pair of neutral Cd and Ba atoms in vacuum, lowest-energy electronic solution found by scalar-relativistic r²SCAN -> energy of the next electron configuration found above the lowest at 0.35 Å separation 0.92 eV, energy of the next electron configuration found above the lowest at 0.4 Å separation 0.99 eV, energy of the next electron configuration found above the lowest at 0.5 Å separation 0.80 eV, energy of the next electron configuration found above the lowest at 0.6 Å separation 0.68 eV, energy of the next electron configuration found above the lowest at 0.7 Å separation 0.30 eV, energy of the next electron configuration found above the lowest at 0.8 Å separation 0.26 eV
an isolated pair of neutral Rh and In atoms, lowest electronic state found by scalar-relativistic r²SCAN -> energy of the next electron configuration found above the lowest at 1.8 Å separation 0.60 eV, energy of the next electron configuration found above the lowest at 2 Å separation 0.13 eV, energy of the next electron configuration found above the lowest at 2.2 Å separation 0.08 eV
pair of neutral Li and Pb atoms in vacuum, lowest-energy electronic solution found by scalar-relativistic r²SCAN -> energy of the next electron configuration found above the lowest at 0.125 Å separation 0.99 eV, energy of the next electron configuration found above the lowest at 0.8 Å separation 0.85 eV, energy of the next electron configuration found above the lowest at 0.9 Å separation 0.45 eV, energy of the next electron configuration found above the lowest at 1 Å separation 0.38 eV, energy of the next electron configuration found above the lowest at 1.1 Å separation 0.37 eV, energy of the next electron configuration found above the lowest at 1.2 Å separation 0.32 eV
an isolated pair of neutral Ar and Hg atoms, lowest electronic state found by scalar-relativistic r²SCAN -> energy of the next electron configuration found above the lowest at 0.3 Å separation 0.89 eV, energy of the next electron configuration found above the lowest at 0.35 Å separation 0.22 eV, energy of the next electron configuration found above the lowest at 0.4 Å separation 0.49 eV, energy of the next electron configuration found above the lowest at 0.5 Å separation 0.02 eV, energy of the next electron configuration found above the lowest at 0.6 Å separation 0.10 eV
pair of neutral He and Bi atoms in vacuum, lowest-energy electronic solution found by scalar-relativistic r²SCAN -> energy of the next electron configuration found above the lowest at 0.1 Å separation 0.50 eV, energy of the next electron configuration found above the lowest at 0.125 Å separation 0.67 eV, energy of the next electron configuration found above the lowest at 0.15 Å separation 0.82 eV, energy of the next electron configuration found above the lowest at 0.2 Å separation 0.90 eV, energy of the next electron configuration found above the lowest at 1.8 Å separation 0.32 eV, energy of the next electron configuration found above the lowest at 2 Å separation 0.35 eV
pair of neutral Al and La atoms in vacuum, lowest-energy electronic solution found by scalar-relativistic r²SCAN -> energy of the next electron configuration found above the lowest at 1.8 Å separation 0.85 eV, energy of the next electron configuration found above the lowest at 2 Å separation 0.52 eV, energy of the next electron configuration found above the lowest at 2.2 Å separation 0.25 eV, energy of the next electron configuration found above the lowest at 2.4 Å separation 0.04 eV
an isolated pair of neutral Na and Pb atoms, lowest electronic state found by scalar-relativistic r²SCAN -> energy of the next electron configuration found above the lowest at 2.4 Å separation 0.82 eV, energy of the next electron configuration found above the lowest at 2.6 Å separation 0.63 eV
pair of neutral He and Sr atoms in vacuum, lowest-energy electronic solution found by scalar-relativistic r²SCAN -> energy of the next electron configuration found above the lowest at 1.3 Å separation 0.88 eV, energy of the next electron configuration found above the lowest at 1.4 Å separation 0.87 eV, energy of the next electron configuration found above the lowest at 1.5 Å separation 0.87 eV, energy of the next electron configuration found above the lowest at 1.6 Å separation 0.88 eV, energy of the next electron configuration found above the lowest at 1.8 Å separation 0.91 eV
pair of neutral Mo and Pb atoms in vacuum, lowest-energy electronic solution found by scalar-relativistic r²SCAN -> energy of the next electron configuration found above the lowest at 2.2 Å separation 0.55 eV, energy of the next electron configuration found above the lowest at 2.4 Å separation 0.09 eV, energy of the next electron configuration found above the lowest at 2.6 Å separation 0.19 eV
pair of neutral N and S atoms in vacuum, lowest-energy electronic solution found by scalar-relativistic r²SCAN -> energy of the next electron configuration found above the lowest at 0.15 Å separation 0.62 eV, energy of the next electron configuration found above the lowest at 0.6 Å separation 0.36 eV, energy of the next electron configuration found above the lowest at 0.7 Å separation 0.86 eV
pair of neutral He and La atoms in vacuum, lowest-energy electronic solution found by scalar-relativistic r²SCAN -> energy of the next electron configuration found above the lowest at 2.6 Å separation 0.02 eV, energy of the next electron configuration found above the lowest at 2.8 Å separation 0.03 eV, energy of the next electron configuration found above the lowest at 3 Å separation 0.03 eV, energy of the next electron configuration found above the lowest at 3.25 Å separation 0.03 eV
an isolated pair of neutral Sc and Hg atoms, lowest electronic state found by scalar-relativistic r²SCAN -> energy of the next electron configuration found above the lowest at 0.3 Å separation 0.36 eV, energy of the next electron configuration found above the lowest at 0.35 Å separation 0.28 eV, energy of the next electron configuration found above the lowest at 0.45 Å separation 0.17 eV, energy of the next electron configuration found above the lowest at 0.5 Å separation 0.16 eV, energy of the next electron configuration found above the lowest at 0.6 Å separation 0.94 eV, energy of the next electron configuration found above the lowest at 0.7 Å separation 0.81 eV
pair of neutral In and Hf atoms in vacuum, lowest-energy electronic solution found by scalar-relativistic r²SCAN -> energy of the next electron configuration found above the lowest at 2.6 Å separation 0.09 eV
pair of neutral Cu and Ga atoms in vacuum, lowest-energy electronic solution found by scalar-relativistic r²SCAN -> energy of the next electron configuration found above the lowest at 0.8 Å separation 0.43 eV, energy of the next electron configuration found above the lowest at 0.9 Å separation 0.51 eV, energy of the next electron configuration found above the lowest at 1 Å separation 0.72 eV, energy of the next electron configuration found above the lowest at 1.1 Å separation 0.10 eV, energy of the next electron configuration found above the lowest at 1.2 Å separation 0.54 eV, energy of the next electron configuration found above the lowest at 1.3 Å separation 0.29 eV
pair of neutral Zn and Zr atoms in vacuum, lowest-energy electronic solution found by scalar-relativistic r²SCAN -> energy of the next electron configuration found above the lowest at 0.3 Å separation 0.44 eV, energy of the next electron configuration found above the lowest at 0.4 Å separation 0.21 eV, energy of the next electron configuration found above the lowest at 0.9 Å separation 0.93 eV, energy of the next electron configuration found above the lowest at 1 Å separation 0.77 eV, energy of the next electron configuration found above the lowest at 1.1 Å separation 0.54 eV, energy of the next electron configuration found above the lowest at 1.2 Å separation 0.29 eV
pair of neutral He and Os atoms in vacuum, lowest-energy electronic solution found by scalar-relativistic r²SCAN -> energy of the next electron configuration found above the lowest at 0.1 Å separation 0.77 eV, energy of the next electron configuration found above the lowest at 0.125 Å separation 0.15 eV, energy of the next electron configuration found above the lowest at 0.15 Å separation 0.97 eV, energy of the next electron configuration found above the lowest at 0.2 Å separation 0.82 eV, energy of the next electron configuration found above the lowest at 0.25 Å separation 0.16 eV, energy of the next electron configuration found above the lowest at 0.3 Å separation 0.30 eV